First-principles data

Calculations on an O atom (of a hydroxyl; neighbours Ga at 1.97 Å (which has 4 O), Ga at 2.22 Å (5 O), Zn at 2.22 Å (5 O); H at 0.972 Å; 0.97 Å from the defect) at interstitial H (charge -1; as a hydroxyl; nearest metals Ga at 2.2 Å, Zn at 2.5 Å, Ga at 2.5 Å, Ga at 2.7 Å and Ga at 3.1 Å) in non-crystalline Ga-Zn oxide of metal composition Ga:Zn = 5:1 with r2SCAN ΔSCF (remark: a learned potential made the glass; metals trap two of the electrons; includes a lasting rearrangement of the glass; without the cell's charged background, about 0.2 eV higher per unit of positive charge) yield an O 1s BE shift vs. mean O BE of the defect-free film of 0.16 eV.
Calculations on the etch step HCl(g) → Cl (on 1 Hf) + H (on 1 O), with the surface's Hf-F and Hf-F formed, and O-Hf and Hf-F parted (HCl splitting its H-Cl bond, starting over Hf and O) on fluorinated monoclinic HfO2(-111), with 18.3 F per nm² (1.31 nm² cell) with RPBE//r2SCAN+rVV10 (remark: not checked against measurements; a higher saddle may lie on the way; the saddle covers only a later part of the step; the saddle covers only part of the step; the surface is metastable, as it has a lower form) yield an E_a,rev of -0.07 eV.